Simulation summary

Task: estimate the HSE06 ΔSCF on r2SCAN+rVV10 geometries result for a surface O atom (bonded to 2 Hf, and to B of the adsorbate; 0.2 Å below the adsorbate-free surface's top heavy atom) beside reacted B2H6 (rearranged) on hydroxylated monoclinic HfO2(001), with 7.6 bridging OH per nm² (coverage 0.95 per nm²) (remark: its lab check passed, but had no case like this; other products may be lower).
Answer: binding energy E_b of the oxygen 1s level with respect to the vacuum level of the surface without adsorbates (calibrated to one measured line) 536.14 eV and ΔE_B(O 1s) relative to the substrate line 0.83 eV

Task: estimate the r2SCAN ΔSCF on r2SCAN+rVV10 geometries result for a surface O atom (bonded to H and Si, and to Al of the adsorbate; level with the adsorbate-free surface's top heavy atom) beside the adsorbed product of the step O-AlEt2* → O-Al(CH2CH2)* + C2H6 (earlier: AlEt3 monomer binds at O-H and loses Et as C2H6) on α-cristobalite SiO2(101) with 4.9 single silanols per nm² (coverage 0.61 per nm²) (remark: its lab check passed, but had no case like this; the product may have lower forms).
Answer: binding energy E_b of the oxygen 1s level with respect to the vacuum level of the surface without adsorbates (calibrated to one measured line) 540.32 eV, ΔE_B(O 1s) relative to the substrate line 2.35 eV, O 1s core-level shift excluding final-state screening, relative to the same line of the substrate 1.97 eV and relaxation contribution to the O 1s chemical shift with respect to the substrate peak 0.38 eV

Q: What does r2SCAN ΔSCF on r2SCAN+rVV10 geometries give for an O atom (in CH3AlClO3; bonded to 2 O; accepting an H bond from O) of the adsorbed product of the step O-AlMeCl* + O3 → O-AlCl(OOOMe)* (earlier: AlMe2Cl monomer binds at O-H and loses Me as CH4) on hydroxylated α-Al2O3(0001), with 15.3 bridging OH per nm² (coverage 0.73 per nm²) (remark: its lab check passed, but had no case like this; the product may have lower forms; less sure, as electrons probably drifted into a level that the hole pulls down)?
A: The binding energy E_b of the oxygen 1s level with respect to the vacuum level of the surface without adsorbates (calibrated to one measured line) is 538.71 eV, the ΔE_B(O 1s) relative to the substrate line is 4.47 eV and the relaxation contribution to the O 1s chemical shift with respect to the substrate peak is 0.04 eV.

Q: What does r2SCAN ΔSCF on r2SCAN+rVV10 geometries give for an O atom (bonded to C, and to Zn of the surface; O-C 1.30 Å, O-surface Zn 2.07 Å) of intact adsorbed Mo(CO)6 on hydroxylated (0001) surface of wurtzite ZnO with 5.6 bridging OH groups per nm² (adsorbed at a surface density of 0.92 × 10¹⁴ per cm²) (remark: its lab check passed, but had no case like this; the slab has an unscreened polarization field; the slab's own field lowers the top's lines by roughly 0.2 eV against the substrate's; a bond of the surface opens)?
A: The binding energy E_b of the oxygen 1s level with respect to the vacuum level of the surface without adsorbates (calibrated to one measured line) is 533.98 eV, the ΔE_B(O 1s) relative to the substrate line is 0.70 eV and the O 1s core-level shift excluding final-state screening, relative to the same line of the substrate is 0.20 eV.